Computed values

- AlNi (Pm3̄m), randomly distributed substitutional Si on Al sites, concentration 12% on the aluminum sublattice, 6.1 per 100 sites overall: DFT (PBEsol) minimum interatomic distance r_min for Si-Si pairs 2.89 angstrom, minimum Si–Al nearest-neighbor distance 2.80 angstrom, minimum Si–Ni nearest-neighbor distance 2.34 angstrom, minimum interatomic distance r_min for Al-Al pairs 2.76 angstrom, minimum Al–Ni nearest-neighbor distance 2.41 angstrom, minimum interatomic distance r_min for Ni-Ni pairs 2.54 angstrom
- the gas-phase oxidative addition IrCl(CO)2 + HI → IrHClI(CO)2: PW6B95-D3(BJ)//ωB97X-D3(BJ) (remark: the same calculation in ωB97M-V missed its lab check on transition metals' reaction enthalpies) ΔrH(298 K) -119.6 kJ/mol
- splitting of surface-bound SiF₂I₂ into surface-bound SiF₂I and one iodine adatom on the silicon/titanium-terminated (131) face of C54 TiSi₂ (a-axis shortest, c-axis longest): r2SCAN+rVV10//rev-vdW-DF2 (remark: the same calculation in rev-vdW-DF2 missed its lab check; it probably has a faster way to split; no saddle, as the path falls straight to the products; a reactant or product has no intact minimum) barrier along the proposed path, relative to the gas-phase reactant -2.15 eV
- gas-phase ligand-exchange TS for HfH₃(CH₃O) + AlH₃ → HfH₄ + AlH₂(CH₃O), on the S = 0 spin surface: ωB97X-D3(BJ) Al···O separation in the nascent bond 2.29 angstrom, Al–O Mayer bond order (forming bond) 0.24